Task: estimate the HSE06 on r²SCAN geometries result for an O atom (bonded to 2 In and 1 Zn; 3.98 Å from the defect) at an O vacancy holding one H (charge +1; as H on metal; the missing O was bonded to 2 In, 1 Ga and 1 Zn; nearest metals Ga at 2.0 Å, In at 2.0 Å, In at 2.5 Å, Zn at 2.8 Å and Zn at 3.5 Å) in low-density amorphous structure of InGaZnO4 at 4.75 grams per cubic centimetre (remark: such values missed their lab check; a learned potential made the glass).
Answer: quadrupole coupling C_Q of ¹⁷O 5.34 MHz